When the (100) surface plane of CrRu3 (No. 44) (8.0 Å thick film) is calculated with r²SCAN (remark: doubtful: a missing or small moment may come from starting with too little spin, or none), the work function is 4.3 eV.
When the (110) surface plane of LaYNiCu (No. 216) (9.8 Å thick film) is calculated with MS1, the work function is 2.7 eV.